gas-phase dissociative ionization e⁻ + SnH3(OMe) → SnH3 + OCH3⁺ (rearranged) + 2 e⁻ by r2SCAN-D4//ωB97X-D3(BJ) (remark: not checked against measurements) -> thermodynamic energy threshold E_thr at 0 K 10.46 eV
gas-phase ion-pair formation e⁻ + GeH3(SiMe3) → GeH2(SiMe3)⁺ + H⁻ + e⁻ by r2SCAN-D4//ωB97X-D3(BJ) (remark: not checked against measurements) -> thermodynamic energy threshold E_thr at 0 K 9.69 eV
gas-phase dissociative ionization e⁻ + SiPh(OMe)2 → Si(OMe)2⁺ + Ph + 2 e⁻ by B2GP-PLYP-D3(BJ)//ωB97X-D3(BJ) (remark: not checked against measurements) -> thermodynamic energy threshold E_thr at 0 K 10.63 eV
dissociative electron ionisation of an isolated SbH2(NCO) molecule into SbH(NCO)⁺, atomic hydrogen and 2 outgoing electrons by PBE0-D3(BJ)//ωB97X-D3(BJ) (remark: not checked against measurements) -> thermodynamic energy threshold E_thr at 0 K 10.90 eV
the gas-phase dissociative ionization e⁻ + GeO2 → GeO + O⁺ + 2 e⁻ by PBE0-D3(BJ)//ωB97X-D3(BJ) (remark: not checked against measurements) -> thermodynamic energy threshold E_thr at 0 K 16.74 eV
loss of Cl⁻ from SeCl(NH2) on gas-phase electron attachment to leave neutral Se(NH2) by r2SCAN-D4//ωB97X-D3(BJ) (remark: not checked against measurements) -> thermodynamic energy threshold E_thr at 0 K -0.97 eV
gas-phase dissociative ionization e⁻ + MoCl3(OtBu) → MoCl2(OtBu)⁺ + Cl + 2 e⁻ by B2GP-PLYP-D3(BJ)//ωB97X-D3(BJ) (remark: not checked against measurements) -> thermodynamic energy threshold E_thr at 0 K 10.97 eV
electron-impact ion-pair formation from gas-phase WF2Cl3 giving WFCl3⁺ and F⁻ by r2SCAN-D4//ωB97X-D3(BJ) (remark: not checked against measurements) -> thermodynamic energy threshold E_thr at 0 K 9.53 eV
dissociative electron ionisation of an isolated COF2 molecule into CF2⁺, atomic oxygen and 2 outgoing electrons by PBE0-D3(BJ)//ωB97X-D3(BJ) (remark: not checked against measurements) -> thermodynamic energy threshold E_thr at 0 K 18.03 eV
SiFBr2⁻ + I dissociation channel of electron attachment to an isolated SiFBr2I molecule by r2SCAN-D4//ωB97X-D3(BJ) (remark: not checked against measurements) -> thermodynamic energy threshold E_thr at 0 K 0.23 eV
loss of I⁻ from CBr2I on gas-phase electron attachment to leave neutral CBr2 by CCSD(T)//ωB97X-D3(BJ) (remark: not checked against measurements) -> thermodynamic energy threshold E_thr at 0 K -1.30 eV
gas-phase dissociative ionization e⁻ + SnH3(NMe2) → SnH2(NMe2) + H⁺ + 2 e⁻ by ωB97M-V//ωB97X-D3(BJ) (remark: not checked against measurements) -> thermodynamic energy threshold E_thr at 0 K 16.45 eV
CFCl2⁻ + Cl dissociation channel of electron attachment to an isolated CFCl3 molecule by PBE0-D3(BJ)//ωB97X-D3(BJ) (remark: not checked against measurements) -> thermodynamic energy threshold E_thr at 0 K 1.25 eV
gas-phase dissociative ionization e⁻ + acac → CH3CCHC(O)CH3⁺ + O + 2 e⁻, parent molecule: the neutral radical of the acetylacetonato ligand by r2SCAN-D4//ωB97X-D3(BJ) (remark: not checked against measurements) -> thermodynamic energy threshold E_thr at 0 K 12.90 eV
dissociative ionization of gaseous W(OH)4 to W(OH)3⁺ + OH + 2e⁻ by electron impact by CCSD(T)//ωB97X-D3(BJ) (remark: not checked against measurements) -> thermodynamic energy threshold E_thr at 0 K 10.72 eV
dissociative ionization of gaseous Al(CF3)2 to Al(CF3)⁺ + CF3 + 2e⁻ by electron impact by r2SCAN-D4//ωB97X-D3(BJ) (remark: not checked against measurements) -> thermodynamic energy threshold E_thr at 0 K 10.16 eV
gas-phase ion-pair formation e⁻ + AlMe2(NHMe) → AlMe(NHMe)⁺ + CH3⁻ + e⁻ by ωB97M-V//ωB97X-D3(BJ) (remark: not checked against measurements) -> thermodynamic energy threshold E_thr at 0 K 9.80 eV
gas-phase dissociative electron attachment e⁻ + IrCp(chd) → Ir(chd)⁻ + Cp, chd: 1,3-cyclohexadiene by ωB97M-V//ωB97X-D3(BJ) (remark: not checked against measurements) -> thermodynamic energy threshold E_thr at 0 K 4.88 eV
loss of Br⁻ from TaCl2Br3 on gas-phase electron attachment to leave neutral TaCl2Br2 by ωB97M-V//ωB97X-D3(BJ) (remark: not checked against measurements) -> thermodynamic energy threshold E_thr at 0 K -0.55 eV
gas-phase ion-pair formation e⁻ + ZnMe(NHMe) → ZnMe⁻ + NHMe⁺ (rearranged) + e⁻ by r2SCAN-D4//ωB97X-D3(BJ) (remark: not checked against measurements) -> thermodynamic energy threshold E_thr at 0 K 8.50 eV
gas-phase dissociative ionization e⁻ + SeH(iPr) → Se(iPr) + H⁺ + 2 e⁻ by r2SCAN-D4//ωB97X-D3(BJ) (remark: not checked against measurements) -> thermodynamic energy threshold E_thr at 0 K 16.78 eV
loss of F⁻ from SbF3 on gas-phase electron attachment to leave neutral SbF2 by B2GP-PLYP-D3(BJ)//ωB97X-D3(BJ) (remark: not checked against measurements) -> thermodynamic energy threshold E_thr at 0 K 1.58 eV
process CFBrI(g) + e⁻ → CBrI(g) + F⁺(g) + 2e⁻ by B2GP-PLYP-D3(BJ)//ωB97X-D3(BJ) (remark: not checked against measurements) -> thermodynamic energy threshold E_thr at 0 K 21.64 eV
gas-phase dissociative ionization e⁻ + GaMe(O2CH) → GaMe⁺ + O2CH + 2 e⁻ by B2GP-PLYP-D3(BJ)//ωB97X-D3(BJ) (remark: not checked against measurements) -> thermodynamic energy threshold E_thr at 0 K 11.10 eV